Simulation summary

formula; system; theory; remark; relative energy of the transition state (zero: separated neutral dangling bond and H2O gas molecule) [eV]
C_2O≡Si• center near the SiO2/3C-SiC(001) interface; 0.8 Å into the 3C-SiC from interface 1, total charge 0, reaction: Si• + H2O → Si-OH + H; RPBE; "one path at one site in one model; the bonds that change differ from those named; a higher saddle may be missing; more than one step, with one saddle converged; not checked against measurements"; 2.87
a Si dangling bond (backed by three O) near the interface of SiO2 on Si(001) (model 3); 3.6 Å into the amorphous SiO2 from interface 2, total charge 0, reaction: Si• + H2O → Si-OH + H; LC-ωPBE; "one path at one site in one model; the bonds that change differ from those named; not checked against measurements"; 0.49